AlN (aluminium nitride), V_N–H_i center, defect charge -2, Cs point symmetry | HSE06 at r2SCAN's lattice | interatomic distance d_H–Al from the defect H, averaged over 2 adjacent Al atoms: 1.628 Å